## (001) Cu2I3Rb surface (Pnma), 16.6 Å film
SevenNet-l3i5 (machine-learned potential) results
surface energy σ: 0.0 J m-2

## LaNbO4 (I41/a), substitutional Rh on the Nb site, 1 in 8
MACE-MPA-0 (machine-learned potential) results
substitution energy: 9.0 eV